crystal; system; method; remark; kiz (Maxwellian, Te = 2 eV) [m³/s]; kiz (Maxwellian, Te = 3 eV) [m³/s]; kiz (Maxwellian, Te = 5 eV) [m³/s]; kiz (Maxwellian, Te = 10 eV) [m³/s]
gaseous Ge(NH2)(dmamp); name: amido(1-dimethylamino-2-methyl-2-propoxo)germanium; binary-encounter-Bethe (BEB) theory on G0W0 levels//ωB97X-D3(BJ); not checked against measurements; 1.1e-15; 7.1e-15; 4.1e-14; 2e-13
gaseous GaMe2(CF3); name: dimethyl(trifluoromethyl)gallium; binary-encounter-Bethe (BEB) theory on G0W0 levels//ωB97X-D3(BJ); not checked against measurements; 1.6e-16; 1.6e-15; 1.3e-14; 7.9e-14
gaseous cyclohexene; -; binary-encounter-Bethe (BEB) theory on G0W0 levels//ωB97X-D3(BJ); not checked against measurements; 3.8e-16; 3.1e-15; 2.1e-14; 1.1e-13
gaseous Sc(NCO)3; name: tris(isocyanato)scandium; binary-encounter-Bethe (BEB) theory on G0W0 levels//ωB97X-D3(BJ); not checked against measurements; 2.3e-16; 2.2e-15; 1.7e-14; 9.9e-14
gaseous MoO3; name: molybdenum trioxide; binary-encounter-Bethe (BEB) theory on G0W0 levels//ωB97X-D3(BJ); not checked against measurements; 1.2e-16; 1.3e-15; 9.6e-15; 5.6e-14
gaseous MgCl(SH); name: chloro(sulfanyl)magnesium; binary-encounter-Bethe (BEB) theory on G0W0 levels//ωB97X-D3(BJ); not checked against measurements; 3.7e-16; 3e-15; 1.9e-14; 8.8e-14